Simulation summary

formula; case; theory; remark; result
freestanding ZrO2 membrane with (101) faces and 12 cation layers, derived from the polar oIII polymorph (Pca2_1); c as polar axis, positive polar surface functionalized with OH⁻ and negative one with H⁺, areal density 1 per 37 Å² each; PBEsol on r2SCAN+rVV10 geometries; "not checked against measurements; rough, as the bare film leaves this phase"; ΔE_rxn per pair of charges added to the faces (clean-slab reference, H2O consumed, exothermic if negative) -1.862 eV
unsupported 4-cation-layer HfO2 (001) slab cleaved from the tetragonal P42/nmc phase; indexed with a = 3.6 Å, b = 3.6 Å, c = 5.2 Å, 2 × (O → 2 F) per 25 Å² surface cell on each side; r2SCAN on r2SCAN+rVV10 geometries; "not checked against measurements; the film left that phase as it relaxed, and what it became depends on the search; the bare film is only metastable"; reaction energy ΔEr of the pristine film with HF, releasing H2O, per O replaced by 2 F (negative if favourable) -2.442 eV
freestanding Hf0.5Zr0.5O2 membrane with (001) faces and 6 cation layers, derived from the polar oIII polymorph (Pca2_1); polarization along c, alternating Hf and Zr planes, 1 F⁻ adsorbed on the positive surface and as many H⁺ on the negative surface per 26 Å² cell; PBEsol on r2SCAN+rVV10 geometries; "not checked against measurements; rough, as the bare film leaves this phase"; ΔE_rxn per pair of charges added to the faces (clean-slab reference, HF consumed, exothermic if negative) -0.944 eV